Simulation summary

am-Ga2O3, O atom (bonded to 3 Ga; 2.55 Å from the defect) at an O vacancy holding one H (charge -1; as H on metal; the missing O was bonded to 3 Ga; nearest metals Ga at 1.6 Å, Ga at 1.9 Å, Ga at 2.1 Å, Ga at 3.2 Å and Ga at 3.4 Å) by HSE06 on r²SCAN geometries (remark: such values missed their lab check; a learned potential made the glass; metals trap two of the electrons) => ¹⁷O C_Q 6.08 MHz
layered hexagonal (held flat) ZnO with Zr on 2.08% of the cation sites and compensating vacancies on 2.08% of the cation sites, stress-free, one quasi-random Zn46ZrO48 cell by r²SCAN+rVV10 (remark: not checked against measurements) => energy relative to the wurtzite phase 82.5 meV per formula unit
Si(110) with adsorbed H covering the rest of the surface, band of the bend of SiH bonded to three Si (8 modes per cell) beside the reacting site before the step SiCl4(g) → SiCl3* + Cl* (at two bonded surface atoms (bare Si and bare Si)), 1.3 nm² cell by GGA-PBEsol (remark: not checked against measurements; rough, from few k-points) => IIR per cell (in-plane, x + y) 2200 km/mol
elementary step Si2H6(ads) + Br(ads) → SiH3SiH2(ads) + HBr(ads) on tetragonal WSi2(112) (Si termination) precovered with 6.4 Br nm⁻², 1.24 nm² cell by optB88-vdW//rev-vdW-DF2 (remark: the same calculation in rev-vdW-DF2 missed its lab check on clean surfaces' barriers; the surface itself rearranges; the layer rearranges into a higher form than its reference, and a lower one may exist; the layer has a lower arrangement that the search missed) => activation barrier from reactants adsorbed at infinite separation 2.21 eV
gaseous SeH(NEt2), name: (diethylamido)hydridoselenium by CCSD(T)//ωB97X-D3(BJ) (remark: not checked against measurements) => VIE 8.87 eV, AEA (anion consists of loosely bound fragments) 0.50 eV, vertical detachment energy (VDE) of the anion as a loosely bound fragment complex 2.55 eV
4H-carborundum, F–vacancy complex (F_i–v_Si), on the hexagonal site of Si, net spin 1 μB at charge 0 and 2 μB at charge -1 by r²SCAN (remark: the spin is unsure; may be a broken-symmetry spin state; such energies were too low in their lab check) => vertical PL energy, conduction band electron captured by the defect at q = 0 0.93 eV, vertical photoionization energy for electron emission from charge state -1 1.40 eV, vertical PL energy, valence band hole captured by the defect at q = -1 1.21 eV, E_opt (vertical), hole photoionization to the valence band from charge 0 1.68 eV
amorphous HfO2 on amorphous In3GaZn2O8, added O atom (bonded to 1 Zn at 1.96 Å, 1 Hf at 2.08 Å and 1 In at 2.12 Å; 0.7 Å into the amorphous HfO2 from the interface) at interstitial O (charge -2; 0.7 Å into the amorphous HfO2 from the interface) in a stack by r²SCAN ΔSCF on HSE06 geometries (remark: atoms' shifts narrowly missed their lab check; one small model of the interface; includes a wider rearrangement of the stack) => O 1s XPS peak shift toward higher binding energy from the average position inside the amorphous HfO2 before the defect is introduced -1.40 eV
ZrO2 [Pca21], interstitial Si by G0W0 from r²SCAN + r²SCAN relaxation energies (remark: a lower state may be missing; the host's gap may be too narrow; the guest may have taken a host atom's site; not converged with the cell's size; not checked against measurements) => charge-state transition level (0/4−) referenced to the VBM 4.93 eV
vacuum-separated Hf0.5Zr0.5O2 (100) slab containing 6 cation planes and constructed from the antipolar orthorhombic structure (space group Pbca), indexed on a 10.0 × 5.2 × 5.1 Å cell, Hf and Zr in alternate planes, with 1 × (3 O replaced by 2 N) on each face per 27 Å² cell by r²SCAN on r²SCAN+rVV10 geometries (remark: not checked against measurements; the bare film is only metastable) => E_sub per 2 N replacing 3 O (bare film reference, NH3 source, H2O by-product, negative if favorable) 5.062 eV
P at the coincidence interface of Cu(111) with Ti(0001), one solute atom per 0.66 nm², matched at 4:3 surface cells, rotated by 30°, Ti strained by -0.6% and -0.6% by r²SCAN (remark: not checked against measurements; an idealized interface, with no sites tried inside the Ti) => E_seg,min (from a bulk Cu substitutional site, negative if bound) -0.74 eV
OsSi [Pm-3m], free-standing 0.79 nm diameter [110] nanowire, 16 atoms per repeat, as Os8Si8 by PBEsol on rescaled r²SCAN geometries => DOS at EF 0.900 states/(eV atom)
GaN (gallium mononitride), Ca–Be complex (CaGa–BeGa), net spin 1 μB at charge +1 and 0 μB at charge 0 by r²SCAN (remark: one charge would lose its carrier to a band; this method missed its lab check) => charge-state transition level (+/0) referenced to the VBM -0.07 eV, charge-state transition level (+/0) under the CBM 2.44 eV
amorphous In-Ga oxide (In:Ga = 2:1), O atom (bonded to 3 In and 1 Ga at 2.00 to 2.21 Å), defect-free, quenched sample 7 by r²SCAN with semicore states (remark: such values missed their lab check; a learned potential made the glass) => ¹⁷O C_Q -2.70 MHz
conversion of HF and SiH2(NH2)2 to SiHF(NH2)2 and H2 in an aqueous medium, undissociated molecules at 1 mol/L in pure water, no explicit solvent by ωB97M-V/C-PCM//B3LYP-D4 (remark: checked against only a few measurements) => G(products) − G(reactants) at 25 °C -135.6 kJ mol⁻¹
Cl occupying the oxygen site in amorphous 1:1:2 In-Ga-Zn oxide, at an O site originally bonded to Ga at 1.88 Å, Zn at 2.02 Å, Zn at 2.07 Å, Zn at 2.08 Å by HSE (remark: a learned potential made the glass; not checked against measurements; one site in one model; one of its charges may have a lower form; may include the glass's own relaxation; in a larger cell the conduction band may take its electrons) => charge-state transition level (+/−) under the CBM -1.33 eV
non-crystalline In–Ga–Zn oxide with [In]:[Ga]:[Zn] = 3:1:2, H atom (neighbours In at 1.79 Å (which has 4 O), Zn at 2.12 Å (4 O); nearest O at 2.37 and 2.58 Å) at an O vacancy with one H 2.7 Å away (charge 0; as H on metal; the missing O was bonded to 1 In, 1 Ga and 2 Zn; the metals nearest to the vacant site are Ga at 1.7 Å, In at 2.0 Å, Zn at 2.8 Å, Zn at 3.0 Å and Zn at 3.0 Å) by LAK on r²SCAN geometries (remark: not checked against measurements; a learned potential made the glass; it may ionize in a larger cell; this form is never the stable one in HSE06) => ¹H a_iso 98 MHz, weakest principal hyperfine coupling to the hydrogen-1 nucleus 97.0 MHz, ¹H hyperfine coupling tensor principal component (intermediate in magnitude) 98.0 MHz, principal ¹H hyperfine coupling constant of greatest magnitude 100 MHz
C (carbon) [Fd-3m, no. 227], substitutional S (SC), charge +1, spin 1/2, about C3v symmetry, nucleus: C with 4 C at 1.53 to 1.55 Å, 3.9 Å from the atom with the most spin, mean of 6 alike by DD-PBE0 on HSE06 geometries => isotropic ¹³C hyperfine coupling constant 7.29 MHz, dipolar part of the ¹³C hyperfine interaction, (A∥ − A_iso)/2 0.53 MHz, Voronoi atomic spin population ρ 0.005 electrons
the reaction Ir(hfac)* → Ir(CF3C(O)CC(CF3)O)* + H* on Ir(100), hfac: hexafluoroacetylacetonate by rev-vdW-DF2 (remark: this method puts whole depositions too far uphill) => reaction energy for separately adsorbed reactants and products -0.32 eV
reaction of Ti(CH3O)3I with CH3OH to form Ti(CH3O)4 and HI in the gas phase by collision-limit rate theory on PBE0-D3(BJ)//ωB97X-D3(BJ) (remark: the same calculation in ωB97M-V missed its lab check on rates; no saddle was found, and the real rate may be far lower; a second search found a slower path, over a saddle) => log10 k∞ at 100 °C (upper limit, k∞ in cm³ molecule⁻¹ s⁻¹) -14.4, log10 k∞ at 200 °C (upper limit, k∞ in cm³ molecule⁻¹ s⁻¹) -13.5, log10 k∞ at 300 °C (upper limit, k∞ in cm³ molecule⁻¹ s⁻¹) -12.9, log10 k∞ at 400 °C (upper limit, k∞ in cm³ molecule⁻¹ s⁻¹) -12.5
the reaction AlH2(Cp)* → AlH(Cp)* + H* on Al/Cu-terminated θ-CuAl2(101) by optB88-vdW//rev-vdW-DF2 (remark: the same calculation in rev-vdW-DF2 missed its lab check; an earlier saddle may be higher) => ETS − EIS, with the adsorbed reactant as initial state 0.13 eV, saddle-point energy with respect to the gaseous reactant -1.40 eV
polar orthorhombic (Pca21) ZrO2 with In on 6.25% of the cation sites and compensating vacancies on 1.56% of the O sites, (111) film at +2% biaxial strain, one quasi-random Zr30In2O63 cell, uniform polarization reversal through the tetragonal structure by LDA (remark: not checked against measurements; probably an upper bound) => activation barrier for ferroelectric switching 19.5 meV per formula unit
amorphous InGaZnO4 slab bearing 6.9 OH per square nanometer of surface, band of the Ga-O stretch of OH bonded to Ga (one mode per cell) at the reacting site after the step O-SiH2(NEt2)* + H2O → O-SiH2(OH)* + HNEt2 (earlier: SiH2(NEt2)2 binds at O-H and loses NEt2 as HNEt2), 1.2 nm² cell by r²SCAN+rVV10 (remark: such values missed their lab check in r2SCAN+rVV10; one small patch, and a learned potential made the glass; the product may have lower forms) => harmonic wavenumber 610 cm⁻¹, harmonic wavenumber after deuteration (H → D) 577 cm⁻¹
reaction SiH2I2* → SiHI2* + H* on Si-terminated NbSi2(10-12) precovered with 3.9 N(CH3)2 per nm², 1.53 nm² cell by optB88-vdW//rev-vdW-DF2 (remark: the same calculation in rev-vdW-DF2 missed its lab check on clean surfaces' barriers; an adsorbed state may be short-lived; it may split as it lands; the surface itself rearranges; the layer rearranges into a higher form than its reference, and a lower one may exist; only an estimate, as no saddle converged) => ETS − EIS, with the adsorbed reactant as initial state 0.70 eV
cation–anion codoped Pca2₁ Hf0.5Zr0.5O2 (Sc on 6.25% of cation sites, Cl on 3.12% of anion sites), stress-free, one quasi-random Hf15Zr15Sc2O62Cl2 cell by r²SCAN+rVV10 (remark: not checked against measurements) => a lattice parameter 5.277 Å, b-axis lattice constant 5.065 Å, c-axis length 5.087 Å